Calculated properties

| compound | system | functional | remark | s-orbital spin population in the atom's PAW sphere [electrons] | p-orbital spin population in the atom's PAW sphere [electrons] |
|---|---|---|---|---|---|
| amorphous InGaZnO4 (cooled at 3 K/ps) | O atom (neighbours Ga at 1.82 Å (which has 3 O), Zn at 1.89 Å (4 O), In at 2.18 Å (6 O); 3.0 Å from the defect) at an O vacancy holding one H (charge 0; as H on metal; the missing O was bonded to 1 In, 1 Ga and 2 Zn; nearest metals Ga at 1.8 Å, Zn at 2.1 Å, In at 2.4 Å, Zn at 2.5 Å and Ga at 3.5 Å) | LAK on r2SCAN geometries | a learned potential made the glass; it may ionize in a larger cell; this form is never the stable one in HSE06 | 0.005 | 0.063 |